With r2SCAN, we obtain for calcium ferrite-type Al2CaO4 an electron mass (along b) of 0.47 m_e, an electron mass (along c) of 1.4 m_e and an electron mass (along a) of 2.2 m_e.
With r2SCAN, we obtain for SnAlAu2Ba (space group P4/nmm) a density of 9.19 g/cm³.
Calculations on Al4PtPd3Sr2 (space group P-4m2) with r2SCAN yield a volume of 20.0 Å³ per atom.
With r2SCAN, we obtain for Sn2IrRhMg4 (space group P-6m2) a width of hyperbolic range of 0.26 eV and a mean interband ε2 from 800 to 2500 nm of 16.
With r2SCAN+rVV10, we obtain for AgTeSe (space group I4mm) a volume of 24.0 Å³ per atom.
Calculations on SbTeCl (space group P3m1) with r2SCAN+rVV10 yield an electron effective mass of 0.20 electron masses.
Calculations on Ga2FeZr6 (space group P-62m) with r2SCAN yield a bulk modulus of 104 GPa.
With r2SCAN+rVV10, we obtain for AuLaBaTe3 (space group Pnma) a field gradient Vzz (Ba) of 2.36 ×10²¹ V/m², a field gradient's asymmetry (Ba) of 0.74, a quadrupole coupling size (Ba) of 13.4 MHz, a highest NQR line (Ba) of 7.31 MHz, a field gradient Vzz (La) of 4.39 ×10²¹ V/m² and a field gradient's asymmetry (La) of 0.60.
Calculations on AlZnIr2Y2 (space group Ibam) with r2SCAN yield a volume of 19.3 Å³ per atom.
Calculations on Sn2BaAs2 (space group R-3m) with r2SCAN+rVV10 yield an interband ε2 (0.5 eV) of 2.5, an interband ε2 (0.75 eV) of 4.9, an interband ε2 (1 eV) of 7.5, an interband ε2 (1.25 eV) of 13, an interband ε2 (1.5 eV) of 15 and an interband ε2 (2 eV) of 15.
Calculations on Rh3Ir2 (space group P21/m) with r2SCAN yield a unscreened plasma energy of free electrons of 8.40 eV, a least unscreened plasma energy over polarisations of 8.27 eV, a lowest plasmon of 9.00 eV, a plasmonic quality −ε1/ε2 at 633 nm of 0.89, a sunlight absorbed by an opaque piece of 18 % and a daylight through a 10 nm film of 9 %.
With r2SCAN, we obtain for Ca4TiTa3N8 (space group R-3m) a resistivity times mean free path along worst axis of 20.0 ×10⁻¹⁶ Ω m².
Calculations on SrAgNa2F8 (space group P-1) with r2SCAN yield a nearest neighbours (Ag–F) of 1.92 Å, a nearest neighbours (Na–F) of 2.28 Å and a nearest neighbours (Sr–F) of 2.41 Å.
Calculations on Cs5I3Br2 (space group C2/m) with r2SCAN+rVV10 yield an electron effective mass of 0.37 electron masses.
With r2SCAN, we obtain for La3Mg2Zn7 (space group R-3m) a states at the Fermi level per eV per atom of its element (La 5d) of 1.45, a states at the Fermi level per eV per atom of its element (La 4f) of 0.15 and a states at the Fermi level per eV per atom of its element (Zn 3d) of 0.013.
With r2SCAN, we obtain for CuPt2Ba (space group R3m) a colour CIELAB (L*) of 74, a colour CIELAB (a*) of -1, a colour CIELAB (b*) of 3 and a colour CIELAB (C*) of 3.